Computed values

Calculations on Mo4Ru2NiAl9 (P4mm) with GGA-PBEsol yield a volume of 14 Å³ per atom.
With rev-vdW-DF2, we obtain for Mo3VS8 (P-6m2) a lattice constant a of 3.166 Å, a lattice constant c of 24.39 Å, a density of 4.667 g/cm³, a mean distance to the nearest neighbour of 2.394 Å, a shortest distance from S to its first shell of neighbours of 2.352 Å and a longest distance from S to its first shell of neighbours of 2.409 Å.
Calculations on ordered Ga0.6Al0.4P0.8As0.2 (R3m) ((0001) plane strained biaxially by +1.5%, remaining dimensions unchanged) with r²SCAN yield a mean electron mass of 0.36 electron masses.
Calculations on SnB2VO6 (R-3) (uniaxially strained by -0.8% along [0001]) with HSE yield a net moment of 0.1 μB per atom.